First-principles data

hexagonal Sn₂CGe (space group P6₃mc), +2% biaxial strain in the (0001) plane
functional: MACE-MPA-0 (machine-learned potential)
energy relative to the unstrained cell: 5.091 meV/atom
mean in-plane stress, positive in tension: 1.839 GPa